Computed values

MgZnCoF6 (P-31c), (10-10) face, ZnF2 (out of ZnCoF4) termination above CoF2 (out of ZnCoF4) and Mg2F4 / r2SCAN+U / height of occupied surface states above the valence-band maximum (VBM): 0.54 eV / bulk CBM minus lowest unoccupied surface-state energy: 0.42 eV / mean tensile surface stress (τ11 + τ22)/2: -0.3 N/m
Ba3Ti2O7 (Fmm2), interstitial O (O_i) / r2SCAN with HSE06 band edges / E_ZPL (hole capture, initial charge -2): 2.03 eV / lattice reorganization energy λ (h⁺ capture, initial q = -2): 0.81 eV / mean phonon energy ħω for hole capture at q = -2: 42 meV / HR factor S, lower limit (h⁺ capture, charge state -2): 19.2 / classical barrier height Eb for nonradiative h⁺ capture at q = -2: 0.46 eV / free-to-bound emission peak (radiative hole capture, initial q = -2): 1.22 eV